First-principles data

monoclinic hafnium dioxide (space group P2<sub>1</sub>/c, no. 14), Rh<sub>Hf</sub> center, charge +1, spin 1, about C1 symmetry, nucleus: O with 1 Rh at 2.14 Å and 3 Hf at 2.17 to 2.37 Å, 2.14 Å from the atom with the most spin; HSE06; isotropic hyperfine interaction with the oxygen-17 nucleus: -2.98 MHz; ¹⁷O dipolar hyperfine coupling T (A∥ = a<sub>iso</sub> + 2T): -3.52 MHz; ¹⁷O quadrupole coupling constant: -4.57 MHz; asymmetry parameter of the electric-field-gradient (EFG) tensor: 0.06; integrated spin magnetization in the atom's Voronoi volume: 0.032 electrons; integrated s spin density inside the atomic PAW sphere: 0.001 electrons